Within GW (G₀W₀@PBE), SrPbTi2O6 (I4mm) is found to have a theoretical smallest valence-to-conduction band gap at the same k-point of 3.517 eV.

Within HSE06@PBE, KYBiTaO6 (P4mm) is found to have a theoretical smallest valence-to-conduction band gap at the same k-point of 3.326 eV.